Calculated properties

compound, system, method, magnetic moment per atom [μB per atom]
yavapaiite-type BaMoP2O8, uniaxially strained by +1% along [001], DFT (LDA), 0.17